Calculated properties

formula & symmetry & system & functional & result \\
\hline
BaSrSn2N4 & I-4, tetragonal & -1% uniaxial strain along [110] & PET-MAD-S 1.6 (machine-learned potential) & E(ε) − E(0) 0.156 meV atom⁻¹; longitudinal stress in uniaxial tension (+) or compression (−) -0.253 GPa \\
zinc titanium nitride & I-42d, tetragonal & +4.5% biaxial strain in the (001) plane, other dimensions held & PET-OMat-S (machine-learned potential) & E(ε) − E(0) 44.99 meV atom⁻¹; half-trace of the in-plane stress tensor (compression negative) 11.87 GPa \\
lead diselenide & I4/mcm, tetragonal & +1.5% biaxial strain in the (001) plane & LDA & E(ε) − E(0) 3.237 meV atom⁻¹; half-trace of the in-plane stress tensor (compression negative) 1.374 GPa \\
K3Ta2BiO9 & P-3m1 & +1.5% biaxial strain in the (0001) plane & r2SCAN & E(ε) − E(0) 5.980 meV atom⁻¹; half-trace of the in-plane stress tensor (compression negative) 4.758 GPa \\
manganese aluminum & Pm-3m, cubic & -1% biaxial strain in the (111) plane & SevenNet-l3i5 (machine-learned potential) & E(ε) − E(0) 2.098 meV atom⁻¹; half-trace of the in-plane stress tensor (compression negative) -2.696 GPa \\
Al2AsSb & R3m, rhombohedral & +1% uniaxial strain along [11-20], other dimensions held & r2SCAN & E(ε) − E(0) 0.948 meV atom⁻¹; longitudinal stress in uniaxial tension (+) or compression (−) 1.157 GPa \\
CsKSb2SSe3 & P1, triclinic & -1.5% biaxial strain in the (001) plane & PBEsol & E(ε) − E(0) 0.944 meV atom⁻¹; half-trace of the in-plane stress tensor (compression negative) -0.286 GPa \\
α-Ti & P63/mmc & -2% uniaxial strain along [0001] & PET-MAD-S 1.6 (machine-learned potential) & E(ε) − E(0) 3.459 meV atom⁻¹; longitudinal stress in uniaxial tension (+) or compression (−) -3.225 GPa \\
Ba4PbO5 & I4 & +3% biaxial strain in the (001) plane, other dimensions held & PET-OMat-S (machine-learned potential) & E(ε) − E(0) 16.79 meV atom⁻¹; half-trace of the in-plane stress tensor (compression negative) 3.802 GPa \\
Sn2Ge2S3Se & Cm, monoclinic & -1% biaxial strain in the (001) plane & LDA & E(ε) − E(0) 1.257 meV atom⁻¹; half-trace of the in-plane stress tensor (compression negative) -0.950 GPa \\
cubic perovskite CsHgF3 & Pm-3m, cubic & -3.6% biaxial strain in the (111) plane & PBEsol+D3(BJ) & E(ε) − E(0) 7.453 meV atom⁻¹; half-trace of the in-plane stress tensor (compression negative) -1.814 GPa \\
MgZn4Se3Te2 & R3m, rhombohedral & +2% biaxial strain in the (0001) plane, other dimensions held & PBEsol & E(ε) − E(0) 7.445 meV atom⁻¹; half-trace of the in-plane stress tensor (compression negative) 2.245 GPa \\
LiGaSSe & I2_12_12_1, orthorhombic & -2% biaxial strain in the (010) plane & r2SCAN & E(ε) − E(0) 3.809 meV atom⁻¹; half-trace of the in-plane stress tensor (compression negative) -1.450 GPa \\
CaAl2C2 & P-3m1, trigonal & -3.6% biaxial strain in the (0001) plane & r2SCAN & E(ε) − E(0) 41.71 meV atom⁻¹; half-trace of the in-plane stress tensor (compression negative) -15.23 GPa \\
HfS & I41md & -2% biaxial strain in the (001) plane & MACE-MPA-0+D3(BJ) (machine-learned potential) & E(ε) − E(0) 14.81 meV atom⁻¹; half-trace of the in-plane stress tensor (compression negative) -7.138 GPa \\
AlBN2 & Pm, monoclinic & -1.5% biaxial strain in the (100) plane & rev-vdW-DF2 & E(ε) − E(0) 4.218 meV atom⁻¹; half-trace of the in-plane stress tensor (compression negative) -4.771 GPa \\